Calculated properties

PBEsol predicts that Ag substituting for Ni (site 1 of 4) in NbNi9Si2 (P4/mmm) (1 in 36) has a DOS within ~0.4 eV of E_F of 0.589 states/eV per atom.

r2SCAN+D3(BJ) predicts that silicon at the gallium position in Ga2Se5 (No. 87) (1 in 8) has an energy of substitution of 1.61 eV.

WC predicts that a (100)-oriented surface of AlInCu2Te4 (No. 121) (12.2 Å film) (remark: doubtful: it includes the strain energy of another functional's geometry) has an E_surf of 0.60 J m⁻².

r2SCAN predicts that cobalt at the platinum position in Au3Pt (No. 25) (1 in 8) has a DOS within ~0.4 eV of E_F of 0.394 states/eV per atom, a near-E_F spin polarization of -7.20 %, a net μ_spin per cell of 2.091 μ_B and a largest local spin magnetic moment μ_spin of 2.113 μ_B.

HSE06 gives the (001) surface of GdS2 (P21/c) (3.9 Å film) a largest local spin magnetic moment μ_spin of 7.006 μ_B.

HSE06 predicts that a (110)-oriented surface of LuPo (No. 225) (13.0 Å film) has a work function φ of 3.37 eV.

optB88-vdW gives indium at the zinc position in ZnPtSr (No. 187) (1 in 8) a DOS within ~0.4 eV of E_F of 0.409 states/eV per atom.

MS1 predicts that neutral interstitial niobium in SnNiNb (No. 216) (24-atom cell, from the pure elements) (remark: doubtful: it includes the strain energy of another functional's geometry) has an E_form of 1.61 eV.

DD-r2SCANH predicts that neutral calcium on the arsenic site in Ca3AsP2 (No. 189) (36-atom cell) has a calculated widest gap in the density of states around E_F of 0.511 eV and a largest local spin magnetic moment μ_spin of 0.080 μ_B.

MACE-MPA-0 (machine-learned potential) predicts that the (110) surface of Li2CaGe (Fm-3m) (9.3 Å film) has an E_surf of 0.66 J m⁻².

PBEsol predicts that copper at the nickel position (11-fold site) in Ni6CaAs4 (No. 187) (1 in 18) has a DOS within ~0.4 eV of E_F of 0.577 states/eV per atom.

PET-MAD-S 1.6 (machine-learned potential) gives CuAl2-type In2Cu a cell volume per atom of 19.4 A^3/atom.

TM predicts that zirconium at the vanadium position in alpha-V2Zn3O8 (1 in 4) (remark: doubtful: it includes the strain energy of another functional's geometry) has an energy of substitution of 0.08 eV.

r2SCAN predicts that a (100)-oriented surface of NbTa3P4 (No. 44) (8.2 Å film) has a work function φ of 4.18 eV.

LDA gives SnBa3Cl2 (No. 71) an E_f of -1.78 eV/atom.

PET-OMat-S (machine-learned potential) gives the (110) surface of IrPt4Ni5 (P4/mmm) (7.6 Å film) an E_surf of 2.22 J m⁻².

r2SCAN predicts that a (11-20)-oriented surface of AlGaAs2 (No. 164) (7.5 Å film) has an average nearest-neighbor distance ⟨d_NN⟩ of 2.585 Å, a separation of the film's two opposite outermost atomic planes of 7.234 Å and a minimum atomic pair distance r_min of 2.575 Å.

LDA predicts that palladium at the tantalum position (6-fold site) in AlTa4C3 (No. 194) (12.5% Pd) has a DOS within ~0.4 eV of E_F of 0.282 states/eV per atom.

PBEsol predicts that a (11-20)-oriented surface of GaIn3Te4 (No. 166) (6.4 Å film) has an E_surf of 0.41 J m⁻².

r2SCAN predicts that TiTa5 (No. 187) has an E_f of 0.19 eV/atom.

rVV10+U predicts that a (100)-oriented surface of Cu2PrSi2 (No. 139) (4.0 Å film) has a work function φ of 4.04 eV.

PBEsol predicts that yttrium at the zirconium position in TiZrO4 (No. 13) (1 in 4) (remark: doubtful: the moment doesn't fit the electron count, so bands are partly filled on this k-mesh) has a net μ_spin per cell of 0.661 μ_B and a largest local spin magnetic moment μ_spin of 0.061 μ_B.

N12 predicts that a (100)-oriented surface of Ni2Pt (No. 12) (7.7 Å film) has a work function φ of 4.48 eV.

r2SCAN predicts that CuAsSe2 (No. 33) has an E_f of -0.10 eV/atom. In the lab, CuAsSe2 (phase not stated) shows a formation enthalpy of -73.8 kJ/mol (298 K, EMF).